Computed values

V_O in TiN(001)/a-HfO₂/TiN(001) with 5.2 additional O/nm², 6.1 angstrom from the electrode's outer atomic plane at interface no. 1, inside non-crystalline HfO₂, bonding partners 3 Hf, 8.6×10¹³ per square centimetre
functional: LAK
remark: one site in one model; includes a wider rearrangement of the stack; a lone defect's would differ; not checked against measurements
E_form (EF = electrode Fermi level, μ referenced to molecular O₂): 3.43 eV
gettering energy of this site's O into the electrode on an inner N site, the N moving towards the interface or into it (negative if exothermic): 4.05 eV
ΔE_seg of O from this site to the nearer interface (negative = favourable): 1.63 eV

interstitial H in a stack of orthorhombic Hf0.5Zr0.5O2 between W(001) electrodes, 1.4 Å from the electrode's outer plane at interface 1, 7.5×10¹³ per cm²
functional: PBEsol
remark: one site in one model; not checked against measurements
E_form (EF = electrode Fermi level, μ referenced to molecular H₂): -0.78 eV

interstitial H in a stack of orthorhombic Hf0.5Zr0.5O2 between TiN(111) electrodes with 5.6 more O per nm², 5.6 Å from the electrode's outer plane at interface 1, in the orthorhombic Hf0.5Zr0.5O2, 6.3×10¹³ per cm²
functional: LAK
remark: one site in one model; only one void was searched; not checked against measurements
E_form (EF = electrode Fermi level, μ referenced to molecular H₂): -0.05 eV

vacancy on an N site in a stack of amorphous Al₂O₃ with TaN(001) electrodes on both sides, interface 1, electrode-side interfacial plane, coordination 1 Al + 5 Ta, 8.0×10^13 cm^-2
functional: HSE06
remark: one site in one model; includes a wider rearrangement of the stack; not checked against measurements
E_form (EF = electrode Fermi level, μ referenced to molecular N₂): 2.46 eV

La replacing Zr in the TiN(001)/m-ZrO₂(010)/TiN(001) MIM stack, monoclinic ZrO₂ region, 10.7 Å away from the last atomic plane of the electrode at interface 2, bonded to 7×O, 9.2×10¹³ cm⁻²
functional: r²SCAN
remark: one site in one model; includes a wider rearrangement of the stack; not checked against measurements
formation energy E_form at the metal electrode's Fermi level (chemical potentials from dhcp La and hcp Zr): 0.33 eV

an O vacancy in a stack of monoclinic HfO2(010) between Mo(110) electrodes, 7.1 Å from the electrode's outer plane at interface 2, in the monoclinic HfO2, at a site bonded to 3 Hf, 9.4×10¹³ per cm²
functional: r²SCAN
remark: one site in one model; not checked against measurements
E_form (EF = electrode Fermi level, μ referenced to molecular O₂): 6.81 eV
O scavenging energy, site to electrode interstitial (negative if favorable): 6.04 eV
ΔE_seg of O from this site to the nearer interface (negative = favourable): 1.89 eV

N_O substitution in the TaN(001)/amorphous HfO₂/TaN(001) sandwich, 2.1 Å from the outermost atomic plane of the electrode at interface 1, coordinated by 3 Hf and 1 Ta, 8.0×10¹³ cm⁻²
functional: PBEsol
remark: one site in one model; not checked against measurements
E_form (EF = electrode Fermi level, μ referenced to molecular N₂ and O₂): 2.28 eV

an O vacancy in a stack of amorphous Al2O3 between TiN(001) electrodes with 5.2 more O per nm², 5.9 Å from the electrode's outer plane at interface 1, in the amorphous Al2O3, at a site bonded to 3 Al, 8.6×10¹³ per cm²
functional: LAK
remark: one site in one model; includes a wider rearrangement of the stack; a lone defect's would differ; not checked against measurements
E_form (EF = electrode Fermi level, μ referenced to molecular O₂): 5.95 eV
O scavenging energy, site to electrode interstitial (negative if favorable): 7.66 eV
gettering energy of this site's O at pre-existing N vacancies in the electrode (negative = favorable): 1.21 eV
ΔE_seg of O from this site to the nearer interface (negative = favourable): 3.34 eV

O_i in a stack of amorphous SiO₂ between Mo(110) electrodes at 1.8 excess O per square nanometre, in the electrode, 3.3 Å from interface 1, 8.9×10¹³ cm⁻²
functional: r²SCAN
remark: one site in one model; includes a wider rearrangement of the stack; not checked against measurements
E_form (EF = electrode Fermi level, μ referenced to molecular O₂): -0.97 eV

W vacancy in a stack of monoclinic HfO2(010) between W(110) electrodes, interface 1, electrode-side interfacial plane, coordination 2 O + 8 W, 9.4×10^13 cm^-2
functional: PBEsol
remark: one site in one model; not checked against measurements
formation energy at the electrode's Fermi level (against bcc W): 1.02 eV

an O vacancy in a stack of amorphous SiO2 between W(110) electrodes with 1.8 more O per nm², 5.7 Å from the electrode's outer plane at interface 1, in the amorphous SiO2, at a site bonded to 2 Si, 8.8×10¹³ per cm²
functional: LAK
remark: one site in one model; not checked against measurements
E_form (EF = electrode Fermi level, μ referenced to molecular O₂): 5.26 eV
O scavenging energy, site to electrode interstitial (negative if favorable): 5.97 eV
ΔE_seg of O from this site to the nearer interface (negative = favourable): 1.14 eV

V_O in TiN(001)/a-Ta₂O₅/TiN(001) with 5.2 additional O/nm², 6.2 angstrom from the electrode's outer atomic plane at interface no. 1, inside non-crystalline Ta₂O₅, bonding partners 3 Ta, 8.6×10¹³ per square centimetre
functional: LAK
remark: one site in one model; includes a wider rearrangement of the stack; a lone defect's would differ; not checked against measurements
E_form (EF = electrode Fermi level, μ referenced to molecular O₂): 3.20 eV
gettering energy of this site's O into the electrode on an inner N site, the N moving towards the interface or into it (negative if exothermic): 3.54 eV
gettering energy of this site's O at pre-existing N vacancies in the electrode (negative = favorable): -1.40 eV
ΔE_seg of O from this site to the nearer interface (negative = favourable): 1.62 eV